formula; space group; theory; result
Ru4NiHf5; P4/mmm, #123; r2SCAN; ΔEf -0.75 eV/atom
Ga2Au2Cu3; C2/m, #12; r2SCAN; "unscreened Drude plasma energy 6.83 eV; minimum Drude plasma frequency over polarization directions 6.64 eV; energy of the lowest plasmon mode 13.25 eV; plasmonic FOM (−Re ε/Im ε) at 633 nm 0.90; absorptance averaged over the solar spectrum in the opaque limit 26 %; daylight transmission at 10 nm thickness 26 %"